DFT results

Formula & Symmetry & Case & Theory & Remark & Result & experiment \\
\hline
RbInS$_2$ & I$\bar{4}$2d & (110) surface, 7.8 Å slab & PBEsol & - & surface energy 0.36 J/m2 & - \\
cubic cadmium(II) telluride & F$\bar{4}$3m & (110) surface, 18.4 Å slab & PBEsol+D3 & - & electron affinity 4.05 eV & CdTe (zinc blende, F-43m): electron affinity = 4.3 eV \\
LiMg$_3$Ag$_4$ & Im$\bar{3}$m & aluminum incorporated on the lithium sublattice (Al$_\text{Li}$), 1 out of 4 & PBE & - & density of states within about 0.4 eV of the Fermi level 0.305 states/eV per atom & - \\
ordered Sc$_{0.75}$In$_{0.25}$N & I4/mmm & (100) surface, 11.3 Å slab & PBEsol & - & ionization energy 4.05 eV & - \\
SnPt$_2$Se$_6$ & C2/m & - & r²SCAN+rVV10 & doubtful & density of states within about 0.2 eV of the Fermi level 0.089 states/eV per atom & - \\
HfMoN$_2$O$_2$ & C2/m & (110) surface, 11.2 Å slab & LAK & - & electron affinity 4.39 eV & - \\
CoCu2 & I4/mmm & (100) surface, 3.7 Å film & PBE & - & net magnetic moment 0.60 μB/atom & - \\
TiSn$_4$S$_{10}$ & C2/m & two-dimensional crystal, layer number N = 1 & PBE+D3(BJ) & - & mean distance to the nearest neighbour 2.533 Å; height between the outermost atoms 3.026 Å; lattice constant a 3.610 Å; lattice constant b 31.40 Å & - \\